Calculated properties

a-In–Ga–Zn–O with cation ratio In:Ga:Zn = 1:4:1, 13 O atoms (those within 4 Å of the defect) at an O vacancy holding one H (charge -1; as H on metal; the missing O was bonded to 3 Ga; nearest metals Ga at 1.6 Å, Ga at 1.7 Å, Ga at 2.1 Å, Ga at 3.4 Å and Ga at 3.5 Å) / r²SCAN (remark: not checked against measurements; a learned potential made the glass; metals trap two of the electrons, and in HSE06 such forms are almost never as stable as charge +1; without the cell's charged background, about 0.2 eV higher per unit of positive charge) / initial-state contribution to the mean oxygen 1s binding-energy shift from the same atoms in the absence of the defect -0.11 eV
amorphous In-Ga-Zn oxide (In:Ga:Zn = 2:3:1), 10 non-hydroxyl O atoms (those within 4 Å of the defect) at interstitial H (charge -1; as a hydroxyl; nearest metals Ga at 2.4 Å, Ga at 2.8 Å, Zn at 2.8 Å, In at 2.9 Å and In at 3.1 Å) / r²SCAN (remark: not checked against measurements; a learned potential made the glass; it may ionize in a larger cell; metals trap two of the electrons, and in HSE06 such forms are almost never as stable as charge +1; includes a lasting rearrangement of the glass; without the cell's charged background, about 0.2 eV higher per unit of positive charge) / initial-state contribution to the mean oxygen 1s binding-energy shift from the same atoms in the absence of the defect -0.04 eV
amorphous In2O3, 12 O atoms (those within 4 Å of the defect) at interstitial H (charge -1; as H on metal; nearest metals In at 1.7 Å, In at 3.1 Å, In at 3.1 Å, In at 3.2 Å and In at 3.5 Å) / r²SCAN (remark: not checked against measurements; a learned potential made the glass; usually not the lowest form at this charge; includes a lasting rearrangement of the glass; without the cell's charged background, about 0.2 eV higher per unit of positive charge) / initial-state contribution to the mean oxygen 1s binding-energy shift from the same atoms in the absence of the defect -0.02 eV
a-In–Ga–Zn–O with cation ratio In:Ga:Zn = 1:2:1, 12 non-hydroxyl O atoms (those within 4 Å of the defect) at interstitial H (charge +1; as a hydroxyl; nearest metals Ga at 2.5 Å, Ga at 2.5 Å, Zn at 2.9 Å, In at 3.0 Å and In at 4.0 Å) / r²SCAN (remark: not checked against measurements; a learned potential made the glass; includes a lasting rearrangement of the glass; without the cell's charged background, about 0.2 eV higher per unit of positive charge) / initial-state contribution to the mean oxygen 1s binding-energy shift from the same atoms in the absence of the defect 0.10 eV